DFT results

According to HSE06, the (11-20) surface of In2GaAsSb2 (P3m1) (9.0 Å film) has an electron affinity χ of 3.7 eV.
At the PBEsol level, a sheet of AgBiCl4 shows an electron affinity χ of 4.6 eV.
According to LDA, a sheet of PbSnO2 (P4/nmm) (2 layers) has an electron affinity χ of 3.9 eV.
At the optB88-vdW level, the (010) surface plane of Ga3AlAs2P2 (Cm, #8) (5.9 Å film) shows an electron affinity χ of 5.1 eV.
According to PBE, the (100) surface plane of Ge5C (Imm2, #44) (3.8 Å film) has an electron affinity χ of 4.0 eV.
At the PBE level, the (001) surface plane of orthorhombic LaLuO3 (11.6 Å film) shows an electron affinity χ of 1.9 eV.
According to PBE+D3(BJ), a 2D slab of In6Te3Se2S (Cm, #8) (2 layers) (remark: doubtful) has an electron affinity χ of 4.5 eV.
According to PBEsol, the (110) surface plane of sodium platinum hydride (Na2PtH6) (Fm-3m, #225) (5.1 Å film) has an electron affinity χ of 2.0 eV.
At the PBE+D3(BJ) level, a sheet of BiSbS3 (R3m) (1 layer) (remark: doubtful) shows an electron affinity χ of 5.2 eV.
At the PBE level, the (11-20) surface plane of Cd2AsBr (P3m1, #156) (6.2 Å film) shows an electron affinity χ of 4.7 eV.
According to HSE06, a 2D slab of Ga2SeS has an electron affinity χ of 3.6 eV.
According to HSE06@PBE, a sheet of WMoTe4 has an electron affinity χ of 3.2 eV.
At the WC level, the (110) surface plane of α-CsCl (17.3 Å film) shows an electron affinity χ of 0.8 eV.
At the PBE level, the (100) surface of BiSi2NbO8 (I-4m2) (6.9 Å film) shows an electron affinity χ of 4.5 eV.
According to PBEsol, the (110) surface of GaNbO4 (C2/m) (10.8 Å film) has an electron affinity χ of 3.8 eV.
At the r2SCAN level, the (11-20) surface plane of InAlPAs (R3m, #160) (4.1 Å film) shows an electron affinity χ of 3.6 eV.
As measured, InSb (phase not stated) has an electron affinity of 4.59 eV (77 K). At the PBEsol level, the (10-10) surface plane of wurtzite InSb (12.0 Å film) shows an electron affinity χ of 4.0 eV.
Experiment gives Te (hexagonal, P3121) an electron affinity of 4.44 eV. According to PBEsol, the (0001) surface plane of trigonal Te (P3121, #152) (6.0 Å film) has an electron affinity χ of 4.9 eV.
Experiment gives V2O5 (Pmmn) an electron affinity of 6.46 eV. According to PBEsol, the (010) surface plane of shcherbinaite (V2O5) (17.5 Å film) has an electron affinity χ of 5.6 eV.
According to PBE+D3(BJ), the (11-20) surface plane of InGaSbAs (R3m, #160) (8.6 Å film) has an electron affinity χ of 3.8 eV.
At the HSE06@PBE level, a sheet of MgAl2H8 shows an electron affinity χ of 2.7 eV.
According to r2SCAN, the (11-20) surface plane of Ga2AsSb (P3m1, #156) (4.2 Å film) has an electron affinity χ of 3.7 eV.
At the PBE level, the (100) surface plane of Ga2AlAsSb2 (Imm2, #44) (4.3 Å film) shows an electron affinity χ of 4.1 eV.
At the HSEsol level, the (100) surface plane of titanium tungsten oxide (TiWO5) (Pmn21, #31) (7.6 Å film) shows an electron affinity χ of 4.6 eV.
At the SCAN level, a (111) film of Ag2O (about 8 Å thick) shows an electron affinity χ of 4.4 eV.
At the WC level, the (11-20) surface plane of strontium copper antimonide (SrCuSb) (P63/mmc, #194) (6.7 Å film) shows an electron affinity χ of 3.3 eV.
According to PBE0@PBE, the (010) surface plane of hafnium zirconium oxide (HfZrO4) (Pc, #7) (15.7 Å film) has an electron affinity χ of 2.5 eV.
At the r2SCAN level, the (110) surface plane of Si (C2/m, #12) (6.5 Å film, hydrogen-capped) shows an electron affinity χ of 3.0 eV.
When SnS2 (P-3m1) is measured, the electron affinity is 4.16 eV (single crystal, 300 K, slight surface contamination, possible band bending, XPS and IPES). According to PBE+D3, a sheet of 2H-SnS2 (P-3m1) (2 layers) has an electron affinity χ of 5.3 eV.
At the PBE+D3 level, a (001) film of CsI (about 12 Å thick, with Ag for the outermost Cs) shows an electron affinity χ of 5.6 eV.
According to PBE+D3(BJ), a 2D slab of BiSb3Se4Te2 (Pm, #6) (1 layer) has an electron affinity χ of 4.6 eV.
According to PBE, a 2D slab of Bi2Sb2S3Te3 has an electron affinity χ of 4.8 eV.